## Cs₂PbF₆ in P3̄m1, #164, (112̄0) surface plane, film thickness 6.4 Å
HSEsol results
calculated bandgap energy: 5.96 eV

## CaMgF4 in P4/mmm
DD-r2SCANH results
calculated bandgap energy: 11.74 eV

## ordered AlP₀.₅Sb₀.₅ in I4̄2d, #122, (110) surface plane, film thickness 4.1 Å
hybrid DFT (HSE06) results
calculated bandgap energy: 2.51 eV

## YbZn₂As₂ in P3̄m1, #164
rMS-RPBEl results
remark: 4f levels left out
calculated bandgap energy: 0.43 eV

## HfTaMn₂ in P4/mmm, #123, (110) surface plane, film thickness 6.5 Å
hybrid DFT (HSE06) results
calculated bandgap energy: 0.00 eV

## SrCoGe2O6 in C2/c
HSE12 results
calculated bandgap energy: 4.26 eV

## PtNi₂ in C2/m, #12, (010) surface plane, film thickness 7.3 Å
EV93 results
calculated bandgap energy: 0.00 eV

## Sn₂PtS₆ in C2/m, #12, two-dimensional structure, 1L
r2SCAN+D3(BJ) results
calculated bandgap energy: 1.75 eV

## YbAuIn₂ in Cmcm, #63, (001) surface plane, film thickness 11.3 Å
MS-PBEl results
remark: 4f levels left out
calculated bandgap energy: 0.00 eV

## Mg₃RhCu₂In₃, (101̄0)-oriented slab, thickness: approx. 13 Å, indexing: ordered cell, substitution: Hg for outermost In
AM05 results
calculated bandgap energy: 0.00 eV

## ordered Hf₀.₅Zr₀.₅SSe in P2₁/m, #11, two-dimensional structure, number of layers: 4
HISS results
remark: doubtful: the k-points may have missed a band edge, or a crossing of bands
calculated bandgap energy: 1.74 eV

## PbSiC₂ in Amm2, #38
DFT (PBEsol) results
calculated bandgap energy: 0.00 eV

## Li5NBr2 in Immm, (010) surface, 12.0 Å film
hybrid DFT (HSE06) results
calculated bandgap energy: 2.14 eV

## alpha-thorium tetrachloride, (100) surface plane, film thickness 6.4 Å
hybrid DFT (HSE06) results
remark: doubtful: the cells may differ in a second way, such as a distortion that only some of them made, so their differences needn't come from the stated change
calculated bandgap energy: 5.89 eV

## MgLaAu₂Zn₂ in C2/m, #12
hybrid DFT (HSE06) results
calculated bandgap energy: 0.00 eV

## ordered Ba₀.₅Ca₀.₅AgZn in P3̄m1, #164, (112̄0) surface plane, film thickness 9.3 Å
hybrid DFT (HSE06) results
calculated bandgap energy: 0.00 eV

## TlCrVI₆ in P312, #149, (112̄0) surface plane, film thickness 14.2 Å
hybrid DFT (HSE06) results
calculated bandgap energy: 1.10 eV

## Li₂SrSnSe₄ in I4̄2m, #121
hybrid DFT (HSE06) results
calculated bandgap energy: 2.64 eV

## Ba₆Sr₂Pd in Fm3̄m, #225, (111) surface plane, film thickness 7.2 Å
hybrid DFT (HSE06) results
calculated bandgap energy: 0.00 eV

## ordered MgMo₀.₅W₀.₅N₂ in C2/m, #12
evGW0@PBEsol results
calculated bandgap energy: 1.45 eV

## K2Na2CuPdS4 in Cm
DFT (PBEsol) results
calculated bandgap energy: 0.00 eV

## TaNiB in Cmcm, (001) surface, 9.1 Å film
WC results
calculated bandgap energy: 0.00 eV

## BaMgSi in Pnma, #62
DFT (r2SCAN) results
calculated bandgap energy: 0.29 eV

## ScMnGe in P6̄2m, #189, (101̄0) surface plane, film thickness 16.9 Å
hybrid DFT (HSE06) results
calculated bandgap energy: 0.00 eV